Computed values

| compound | space group | case | theory | workfunction [eV] |
|---|---|---|---|---|
| Cu5P3Sr | Cmcm | (130) slab | r²SCAN | 4.16 |